Simulation summary

crystal	symmetry	system	method	remark	result
Al2Ga2BP5	No. 160	0% unlike-species pairs, R3m ordering	GFN1-xTB (tight binding)	doubtful: it includes the strain energy of another functional's geometry	energy per atom referenced to the R3m-ordered phase with 43% unlike pairs 19.11 meV atom⁻¹
rhombohedral Bi	R-3m	-	PBEsol+D3(BJ)	doubtful: the k-mesh, or the interpolation on it, may be too coarse	density of states within about 0.2 eV of the Fermi energy 0.110 states/eV per atom
ordered PbZnS1.5Te0.5	No. 160	-	HSE06 hybrid DFT	-	volume per atom 28.3 Å^3/atom
CrHg3	No. 139	-	mBEEF	not the ground state	formation energy per atom 0.21 eV/atom
Ta2Pd4Ag3	C2/m	-	DFT (PBEsol)	-	formation energy per atom -0.19 eV/atom
Ti2PdNiGa4	No. 38	-	DFT (PBEsol)	-	formation energy per atom -0.51 eV/atom
nevskite (BiSe)	-	+1.5% [1-100] uniaxial strain	r2SCAN+D3(BJ)	-	strain energy Es 0.885 meV atom⁻¹; uniaxial stress (tension positive) 0.764 GPa
ZrFeNi6	No. 123	-	DFT (PBEsol)	-	isotropic aggregate VS 3.183 km/s; ΘD (elastic) 467.5 K
CaMgYTaO6	No. 216	-	optB86b-vdW	-	conduction-band effective mass 0.89 m₀
LuIrAl	No. 189	-1.2% isotropic strain within the (0001) plane	DFT (PBEsol)	-	density of states within about 0.2 eV of the Fermi energy 0.645 states/eV per atom; strain energy Es 1.839 meV atom⁻¹; mean in-plane stress (negative in compression) -0.817 GPa
Y6Fe4AgAu	No. 139	-	r2SCAN meta-GGA	doubtful: it relaxed to a cell whose proportions differ from the given one's by over 8%	net magnetization 0.62 Bohr magnetons per atom
WCu2Zn	No. 123	-	r2SCAN meta-GGA	-	volume per atom 13.0 Å^3/atom
ordered LaLiHf0.5Zr0.5Pt2	No. 21	-	DFT (PBEsol)	-	lowest zone-center optical phonon frequency (negative if imaginary) 31.32 cm-1
Pb2SnSTe2	No. 139	under 4.5 GPa pressure	HSE06 hybrid DFT	-	calculated VBM–CBM gap 0.26 eV
Mg5Cd	No. 38	-	r2SCAN+SOC	-	volume per atom 21.9 Å^3/atom
Nb3CrC2N2	No. 156	AFM, alternating (10-10) planes	r2SCAN meta-GGA	-	net magnetization 0.00 Bohr magnetons per atom